First-principles data

DFT (r2SCAN) run on MgHgS2 in P3m1, no. 156 finished: calculated smallest valence-to-conduction band gap at the same k-point = 0.899 eV
HSE06@PBE run on K2S in Fm-3m, no. 225, +3% uniaxial deformation along [111], cell otherwise fixed finished: calculated smallest valence-to-conduction band gap at the same k-point = 3.434 eV
GW (G0W0 from HSE06) run on Zn5Se3STe in Cm, +1% biaxial strain in the (001) plane finished: calculated smallest valence-to-conduction band gap at the same k-point = 2.570 eV
hybrid DFT (HSE06) run on Ba2ScBiO6 in R-3, no. 148 (remark: doubtful) finished: calculated smallest valence-to-conduction band gap at the same k-point = 3.693 eV
TASK run on MgGeBi2 in I-42d (remark: doubtful: the gap is so narrow that the bands may be crossed or inverted) finished: calculated smallest valence-to-conduction band gap at the same k-point = 0.031 eV
hybrid DFT (HSE06) run on Ga5AlP6 in P3m1, no. 156 finished: calculated smallest valence-to-conduction band gap at the same k-point = 2.619 eV
hybrid DFT (HSE06) run on quartz-type GeO2, (0001) plane strained biaxially by -3% finished: calculated smallest valence-to-conduction band gap at the same k-point = 5.590 eV, strain energy E_s = 5.979 meV/atom, mean biaxial stress (tension positive) = -2.332 GPa [measured: unstrained GeO2 (hexagonal, quartz type, P3121): band gap = 6.6 eV]
HISS run on FeIn3 in P42/mnm, no. 136 (remark: doubtful: a missing or small moment may come from starting with too little spin, or none) finished: calculated smallest valence-to-conduction band gap at the same k-point = 0.692 eV
SCAN+rVV10 run on In2Ga2AlSb5 in I-4m2, no. 119 finished: calculated smallest valence-to-conduction band gap at the same k-point = 0.165 eV
rev-vdW-DF2 run on ZrTiS4 in P-3m1, no. 164, (0001) plane strained biaxially by -0.75% finished: calculated smallest valence-to-conduction band gap at the same k-point = 0.438 eV
hybrid DFT (HSE06) run on Li2PbGeS3Se in Cm, no. 8, biaxially strained by +2% in the (010) plane, cell otherwise fixed finished: calculated smallest valence-to-conduction band gap at the same k-point = 3.018 eV
DFT-PBEsol run on LuTlS2 in R-3m, no. 166, lattice fixed to that of LuTlSe2 finished: calculated smallest valence-to-conduction band gap at the same k-point = 2.159 eV